First-principles data

Calculations on an inhibitor layer of ethanol (bound by EtOH → C2H5O* + ½ H2) on pristine Co(0001) (in-plane cell area 1.47 nm²) with optB88-vdW//r²SCAN+rVV10 (remark: r2SCAN+rVV10 missed its lab check on layers' densities and losses) yield an incremental reaction energy per molecule from 0 to 0.7 molecules per nm² of -0.92 eV, an incremental reaction energy per molecule from 0.7 to 1.4 molecules per nm² of -0.98 eV, an incremental reaction energy per molecule from 1.4 to 2 molecules per nm² of -0.81 eV, an incremental reaction energy per molecule from 2 to 2.7 molecules per nm² of -0.82 eV, an incremental reaction energy per molecule from 2.7 to 3.4 molecules per nm² of -0.84 eV and an incremental reaction energy per molecule from 3.4 to 4.1 molecules per nm² of -0.97 eV.
With PBEsol + Landauer transport, we obtain for Ag at the Σ7 (111) twist grain boundary in fcc Cu (substituted for Cu, areal solute concentration 0.86 atoms/nm²) (remark: the same calculation in r2SCAN missed its lab check on pure metals' clean boundaries; the solute changed the boundary's structure; may not be converged) an increase in resistance-area product over the clean boundary of 0.002 fΩ m², an AR of 0.108 fΩ m², an average electron reflection coefficient of 10.7 % and a Landauer conductance divided by cross-sectional area of 0.9950 ×10¹⁵ S/m².
Calculations on Ge-doped tetragonal Hf0.5Zr0.5O2 (P42/nmc) with 6.25% of the cation sites substituted (film constrained in plane to the (111) net of the polar phase, biaxially strained by +3%, own lowest-energy orientation, alloy modeled by one Hf15Zr15Ge2O64 SQS) with HSE06 on r²SCAN+rVV10 geometries (remark: the same calculation in r2SCAN+rVV10 missed its lab check; the tetragonal cell is distorted, and is tetragonal only on average) yield an E − E(monoclinic film) of 3.6 meV per formula unit.
With harmonic transition-state theory on RPBE//rev-vdW-DF2, we obtain for the elementary step C2H5* → CH3CH* + H* at the Co/Si-terminated (110) surface of CoSi2 a log10 kf(200 °C) in s⁻¹ of 7.2, a log10 kf(300 °C) in s⁻¹ of 8.2, a log10 kf(400 °C) in s⁻¹ of 8.8 and a log10 of the site-normalized backward rate constant in s⁻¹ at unit coverages, 300 °C of 8.4.
With one-shot HSE06 on r²SCAN+rVV10 orbitals and geometries, we obtain for the 6-cation-layer unsupported (112) slab of anatase TiO2 (space group I41/amd) (clean slab) (remark: this method missed its lab check; the k-mesh can miss a band edge) an average bulk-referenced IP of the two surfaces of 8.88 eV.
With r²SCAN+rVV10, we obtain for 6-atom Cu cluster supported on α-cristobalite SiO2(101) with a single-silanol density of 4.9 nm⁻² (most stable structure located, not reacted with the substrate) (remark: this method missed its lab check; may include a change of the surface itself) a single-atom removal energy, referenced to an isolated adatom on the surface of 2.75 eV.
Calculations on a surface Ni atom (bonded to 4 Si, and to O of the adsorbate; level with the adsorbate-free surface's top heavy atom) beside reacted O3 (split into O (on Si) and 2 × O (on Ni and Si)) on bare NiSi(010), in the setting Pnma, whose b is the shortest axis (coverage 0.89 per nm²) with PBEsol ΔSCF on r²SCAN+rVV10 geometries (remark: its lab check passed, but had no case like this; the thin slab distorts; the surface is metastable, as it has a lower form; other products may be lower) yield an EB(Ni 2p3/2) − EB(substrate Ni 2p3/2) of -1.14 eV.
With DFT-PBEsol, we obtain for cerium-doped HfO2 in the polar Pca2_1 phase, Ce on 12.5% of cation sites (film orientation (001), biaxial strain +2%, alloy model: one Hf28Ce4O64 SQS, domain state: single, tensor axes: 1 = long axis, 3 = P direction from the fluorite reference) (remark: not checked against measurements) an effective d33 of a film clamped by its substrate, along the film normal of -6.59 pm/V.
With HSE06 (relaxed in HSE06), we obtain for a 2H-filled V_O in a-InGaZnO4 (cooled at 270 K/ps) (remark: a learned potential made the glass; not checked against measurements) a standard deviation over sites of the lowest single-hop migration barrier for H moving between metal atoms, charge state 0 of 0.66 eV and a site-to-site spread (one standard deviation) of the lowest elementary-hop barrier from two metal-coordinated H to one metal-coordinated H plus a hydroxyl in the 0 charge state of 0.36 eV.
With rev-vdW-DF2, we obtain for RhAl(110), Al/Rh-terminated: cyclo[CH2CH2CH2CH2CH]* → cyclo[CH2CH2CH2CHCH]* + H* a C-H bond length in the transition state (breaking bond) of 1.35 Å, an imaginary frequency of the transition state (magnitude, rigid slab) of 267 cm⁻¹, a net adsorbate charge at the transition state from Bader analysis of -0.10 e and a ZPVE correction to the forward barrier height of -0.11 eV.
Calculations on the gas-phase ion-pair formation e⁻ + EtC≡CEt → CH3CHCCCH2CH3⁺ + H⁻ + e⁻ (parent molecule: 3-hexyne) with PBE0-D3(BJ)//ωB97X-D3(BJ) (remark: not checked against measurements) yield a reaction threshold energy from thermochemistry at 0 K of 10.05 eV.
Calculations on gaseous Rh(NH2) (name: amidorhodium) with CCSD(T)//ωB97X-D3(BJ) (remark: not checked against measurements) yield a VIE of 7.50 eV, an adiabatic ionization energy of 7.52 eV, an electron affinity (vertical) of 0.79 eV and an adiabatic electron affinity EA_ad of 0.92 eV.
Calculations on an N atom (bonded to 2 C and Hf, and to Hf of the surface; N-C 1.46 to 1.48 Å, N-Hf 2.34 Å, N-surface Hf 2.38 Å) of intact adsorbed HfCp(NMe2)3 on pristine (-111) facet of m-HfO2 (surface concentration Γ = 0.76 nm⁻²) with r²SCAN on r²SCAN+rVV10 geometries yield a ground-state partial charge on N from Bader analysis of -1.28 e, a q_Bader(N) with the core hole (hole charge included) of -1.20 e and a ΔN_Bader of the adsorbate (core-hole state minus ground state, overestimates charge transfer) of 0.22.
Calculations on the reaction Mo(Cp)* → Mo* + (Cp)* on Mo(110) with rev-vdW-DF2 (remark: this method missed its lab check) yield an ETS − EIS, with the adsorbed reactant as initial state of 0.15 eV.
Calculations on AlCl2 adsorbed on W(110) with rev-vdW-DF2 (remark: a pose with a barely broken bond is lower; some starts fell apart, so it may be short-lived) yield a minimum bond length from adsorbed-species aluminum to surface tungsten of 2.55 Å, a minimum bond length from adsorbed-species chlorine to surface tungsten of 2.62 Å and a largest Al-Cl bond length inside the adsorbate of 2.29 Å.
With transition-state theory on ωB97M-V//r²SCAN+rVV10, we obtain for the reaction C3H9OSi* + H* → C3H10OSi at a full inhibitor layer of (dimethylamino)trimethylsilane (bound by SiMe3(NMe2) + H* → SiC3H9* + C2H7N; 3.9 per nm²) on amorphous Ta2O5 surface with an OH density of 4.7 nm⁻² (in-plane cell area 1.27 nm²) (remark: r2SCAN+rVV10 missed its lab check on layers' densities and losses; one patch of a glass that a learned potential made; the slab has a lower form) an Arrhenius parameter Ea for the forward rate constant at 250 °C of 1.24 eV, a lg(k_forward/s⁻¹) at 250 °C of 0.8, a log10(k_−1/s⁻¹) for the reverse step at 250 °C of 6.9, an Arrhenius desorption energy E_des of the gaseous product, T = 250 °C of 1.04 eV and a log10 of the first-order rate constant for desorption of the gaseous product in s⁻¹ at 250 °C of 9.4.
With r²SCAN+rVV10, we obtain for the band of the Si-H stretch of SiH bonded to three Si (2 modes per cell) at the reacting site after the step Cl* + H* → HCl(g) (at two bonded surface atoms (Si-Cl and Ge-H)) on otherwise hydrogen-terminated Si(110) surface (1.3 nm² per periodic cell) (remark: the product may have lower forms) an average length of the stretching bonds of 1.496 Å and a bond-projected interatomic force constant in Cartesian coordinates of 15.7 eV/Å².
With DFT-r2SCAN, we obtain for fluorine at the oxygen position adjacent to a hydrogen interstitial in bixbyite Sc2O3 (defect charge of 0) an average net Bader charge of 2 scandium atoms at a distance of 3.6 Å from the defect centre of 2.08 e, a Bader charge of one Sc atom 3.7 Å from the defect center of 2.07 e, a Bader charge of one Sc atom 3.8 Å from the defect center of 2.06 e, a Bader charge of one O atom 4.0 Å from the defect center of -1.37 e, a Bader charge of one O atom 4.1 Å from the defect center of -1.37 e and an average net Bader charge of 2 oxygen atoms at a distance of 4.2 Å from the defect centre of -1.38 e.
With DD-PBE0 on HSE06 geometries, we obtain for a missing silicon atom adjacent to a hydrogen interstitial in sinoite (Si2N2O) (charge -2, spin 1/2, about C1 symmetry, nucleus: Si with 1 O at 1.62 Å and 3 N at 1.69 to 1.75 Å, 1.69 Å from the atom with the most spin) (remark: the isotropic part lacks core polarization) an A_iso(²⁹Si) of 37.0 MHz and a silicon-29 dipolar hyperfine coupling constant (A∥ − A_iso)/2 of -2.02 MHz.
Calculations on titanium-doped HfO2 in the polar Pca2_1 phase, Ti on 6.25% of cation sites ((111) film, εxx = εyy = +2%, single SQS cell (Hf30Ti2O64)) with r²SCAN+rVV10 yield a mass density ρ of 9.991 g/cc and an effective frequency of the polar phonons of 278 cm⁻¹.
With rev-vdW-DF2, we obtain for Ti(NH3) adsorbed on N/Ti-terminated TiN(100) (remark: this method missed its lab check) a formation energy with respect to solid Ti and gas-phase NH3 of 1.01 eV.
With ωB97M-V//ωB97X-D3(BJ), we obtain for bond cleavage in isolated HfCl(OH)⁻ giving HfCl⁻ + OH (remark: not checked against measurements) a 0 K dissociation energy of 6.13 eV.
Calculations on atomic H adsorbed on Si-terminated tetragonal MoSi2(112) precovered with 12.1 O per nm² (1.24 nm² cell) with RPBE//rev-vdW-DF2 (remark: the same calculation in rev-vdW-DF2 missed its lab check on clean surfaces; the surface itself rearranges; the layer has a lower arrangement that the search missed; may include a further rebuilding of the surface) yield a formation energy relative to H2(g) of -0.30 eV and a ΔE_ads relative to the clean surface (positive = weaker adsorption) of 0.18 eV.
Calculations on interstitial hydrogen diffusion in VC (Fm-3m, cubic) (tunneling neglected) with r²SCAN + harmonic transition-state theory (remark: not checked against measurements; run without spin, though r2SCAN would give the crystal moments; most of the impurity would be trapped at vacancies, so a measured diffusivity would be lower) yield a log₁₀[D(100 °C)/(m² s⁻¹)] of -10.5, a log₁₀[D(400 °C)/(m² s⁻¹)] of -8.6, a log₁₀[D(800 °C)/(m² s⁻¹)] of -7.7, an effective activation energy of diffusivity, −kB d(ln D)/d(1/T), at 400 °C of 0.31 eV and a log₁₀[D₀/(m² s⁻¹)] at 400 °C of -6.3.